Simulation summary

We ran r2SCAN on TiW4C5 (R-3m) and found that its formation energy is -0.35 eV/atom.
When IrV$_{3}$O$_{9}$ (P$\bar{3}$1c) is calculated with r2SCAN, the formation energy is -2.14 eV/atom.
When rubidium metaborate (RbBO$_{2}$) (Pnma) is calculated with r²SCAN+rVV10, the formation energy is -2.43 eV/atom. As measured, RbBO2 (R-3c) has a formation enthalpy of -974.9 kJ/mol (298 K).
When Nb$_{2}$Ru$_{3}$Ge$_{2}$ (R3m) is calculated with r2SCAN, the formation energy is -0.46 eV/atom.
When Cr$_{5}$B$_{4}$ (Immm) is calculated with r2SCAN, the formation energy is -0.33 eV/atom.
When K$_{7}$Zn$_{4}$InSe$_{8}$ (Pm) is calculated with r2SCAN, the formation energy is -1.13 eV/atom.
When Ba$_{13}$Hg$_{2}$Te$_{13}$ (I4/mmm) is calculated with r²SCAN+rVV10, the formation energy is -1.94 eV/atom.
When TiTc (Pm$\bar{3}$m) is calculated with r2SCAN, the formation energy is -0.53 eV/atom.
When Rh$_{3}$In$_{2}$Al (Cmmm) is calculated with r²SCAN+rVV10, the formation energy is -0.69 eV/atom.
We ran r²SCAN+rVV10 on bismuth telluride (Bi$_{2}$Te$_{3}$) (C2/m) and found that its formation energy is -0.20 eV/atom. Measurements on Bi2Te3 (R-3m) find a formation enthalpy of -77.4 kJ/mol (298 K).
When Sr15HgW8O40 (P1) is calculated with r2SCAN, the formation energy is -2.86 eV/atom.
When RbBa$_{3}$Sr$_{4}$Ir$_{4}$Ta$_{4}$O$_{24}$ (P$\bar{4}$3m) is calculated with r2SCAN, the formation energy is -2.59 eV/atom.
We ran PBEsol on Cs$_{2}$BaZn$_{4}$Ga$_{4}$Sb$_{8}$O$_{32}$ (P$\bar{4}$) and found that its formation energy is -1.66 eV/atom.
When InGa$_{2}$Sb$_{2}$As (Cmc2$_{1}$) is calculated with r²SCAN+rVV10, the formation energy is -0.25 eV/atom.
We ran r²SCAN+rVV10 on RbSc$_{7}$Ta$_{2}$B$_{16}$O$_{2}$ (R$\bar{3}$m) and found that its formation energy is -1.21 eV/atom.
When orthorhombic dicalcium germanide is calculated with r2SCAN, the formation energy is -0.72 eV/atom.
When Rh$_{5}$Zn$_{2}$In$_{5}$ (Pmn2$_{1}$) is calculated with r²SCAN+rVV10, the formation energy is -0.40 eV/atom.
We ran r2SCAN on TaNi$_{2}$Ru (Ama2) and found that its formation energy is -0.30 eV/atom.
We ran r2SCAN on Ca5Pd24Ag2Tl (Cmmm) and found that its formation energy is -0.34 eV/atom.
We ran rev-vdW-DF2 on BOI (Pnma) and found that its formation energy is -1.33 eV/atom.
When NbW$_{2}$C$_{3}$ (P$\bar{6}$2m) is calculated with r2SCAN, the formation energy is -0.16 eV/atom.
When Ta2Ni2Pt (I4/mmm) is calculated with r2SCAN, the formation energy is -0.31 eV/atom.
We ran r²SCAN+U on Ba$_{8}$Cu$_{4}$(BO$_{4}$)(AsO$_{4}$)$_{6}$(ClO$_{4}$) (Pm) and found that its formation energy is -1.99 eV/atom.
When Ge$_{2}$TeI$_{2}$ (R$\bar{3}$m) is calculated with r²SCAN+rVV10, the formation energy is -0.17 eV/atom.